DFT results

Task: estimate the PBEsol result for orthorhombic SrCuO2 (pressurized to 5 GPa).
Answer: D(E) averaged from about 0.2 eV below to about 0.2 eV above E_F 0.168 states/eV per atom

Task: estimate the HISS result for niobium digermanide in I4/mmm, tetragonal (biaxial ε_∥ = -1.5%, (001) plane).
Answer: D(E) averaged from about 0.2 eV below to about 0.2 eV above E_F 0.226 states/eV per atom, average Fermi velocity 9.057 10⁵ m/s, elastic strain energy 8.994 meV/atom and avg. in-plane stress (+ = tension) -5.874 GPa

Task: estimate the BLYP result for Ni4Cu3In3 in P2/m, monoclinic.
Answer: D(E) averaged from about 0.2 eV below to about 0.2 eV above E_F 0.607 states/eV per atom

Task: estimate the r²SCAN-L result for hafnium ditelluride in P6_3/mmc, hexagonal.
Answer: D(E) averaged from about 0.2 eV below to about 0.2 eV above E_F 0.184 states/eV per atom

Task: estimate the r2SCAN result for BaCu in Pnma, orthorhombic.
Answer: D(E) averaged from about 0.2 eV below to about 0.2 eV above E_F 0.617 states/eV per atom

Task: estimate the HSE06 result for MgLa3N in Pmmm, orthorhombic (under biaxial strain of -3% in the (010) plane, other dimensions fixed).
Answer: D(E) averaged from about 0.2 eV below to about 0.2 eV above E_F 0.818 states/eV per atom, elastic strain energy 14.32 meV/atom and avg. in-plane stress (+ = tension) -2.802 GPa

Task: estimate the PBEsol result for Pd2PtNi5 in Cmmm, orthorhombic.
Answer: D(E) averaged from about 0.2 eV below to about 0.2 eV above E_F 1.602 states/eV per atom, DOS spin polarization near E_F -71.35 % and largest local spin magnetic moment μ_spin 0.794 μ_B

Task: estimate the SG4 result for Lu4CuIn3 in P4/mmm, tetragonal (biaxial ε_∥ = +2.4%, (001) plane) (remark: doubtful).
Answer: D(E) averaged from about 0.2 eV below to about 0.2 eV above E_F 0.678 states/eV per atom

Task: estimate the HSE06 result for Pb3SiO in Pm-3m, cubic.
Answer: D(E) averaged from about 0.2 eV below to about 0.2 eV above E_F 0.148 states/eV per atom

Q: What does LDA+U give for LiTmS2 in R-3m (remark: doubtful: the run may have ended in a false, metastable or unconverged electronic or spin state)?
A: The D(E) averaged from about 0.2 eV below to about 0.2 eV above E_F is 1.212 states/eV per atom, the DOS spin polarization near E_F is -72.99 % and the largest local spin magnetic moment μ_spin is 1.557 μ_B.

Task: estimate the LAK result for Ni2SnSb in P-6m2 (+2.25% biaxial strain in the (11-20) plane, other dimensions held).
Answer: D(E) averaged from about 0.2 eV below to about 0.2 eV above E_F 0.542 states/eV per atom, average Fermi velocity 6.052 10⁵ m/s, elastic strain energy 13.82 meV/atom and avg. in-plane stress (+ = tension) 4.882 GPa

Task: estimate the PBEsol result for a sheet of ZrSnSe4 (-1% biaxial strain in its plane).
Answer: D(E) averaged from about 0.2 eV below to about 0.2 eV above E_F 0.202 states/eV per atom, elastic strain energy 2.027 meV/atom and average in-plane stress σ_2D (+ tensile, − compressive) -0.761 N/m

Task: estimate the HSE06 result for La2Sb2Te3 in R-3m, rhombohedral.
Answer: D(E) averaged from about 0.2 eV below to about 0.2 eV above E_F 0.685 states/eV per atom

Q: What does r2SCAN give for TiCu2 in Cmcm, orthorhombic?
A: The D(E) averaged from about 0.2 eV below to about 0.2 eV above E_F is 0.512 states/eV per atom.

Task: estimate the optPBE-vdW result for Ba2AuCuAs2 in P-6m2, hexagonal (pressurized to 6 GPa).
Answer: D(E) averaged from about 0.2 eV below to about 0.2 eV above E_F 0.071 states/eV per atom

Q: What does r2SCAN give for WCu5 in Amm2, orthorhombic (biaxial ε_∥ = -1.5%, (100) plane)?
A: The D(E) averaged from about 0.2 eV below to about 0.2 eV above E_F is 0.507 states/eV per atom, the elastic strain energy is 6.974 meV/atom and the avg. in-plane stress (+ = tension) is -5.723 GPa.